| Crystal | Symmetry | Case | Method | PCE under solar illumination [%] | Open-circuit voltage under solar illumination [V] | Short-circuit current per unit incident power under solar illumination [mA/W] | J–V curve fill factor under solar irradiation [%] |
|---|---|---|---|---|---|---|---|
| PtRb2Te2 | Immm, orthorhombic | light: sun, lifetime: 1, gap: HSE06, bands: semilocal | a photovoltaic cell's simulation (drift-diffusion, with HSE06's gap and AMSET on r2SCAN's bands) | 5.1 | 0.81 | 83 | 76 |